{"compound": "hydroxylated (101) face of α-cristobalite SiO₂ with 4.9 OH nm⁻² present as single silanols", "system": "band of the Ga-O stretch of O bonded to Ga and Hf (the higher in wavenumber of 2 such; one mode per cell) at the reacting site after the step Hf-O-H* + GaMe3 → Hf-O-GaMe2* + CH4 (earlier: HfCl4 binds at O-H and loses Cl as HCl, then H2O replaces the grafted group's Cl with OH, releasing HCl (three times)), 1.6 nm² cell", "method": "r²SCAN+rVV10", "remark": "not checked against measurements; the product may have lower forms", "IIR per cell (E ⊥ surface) [km/mol]": 38}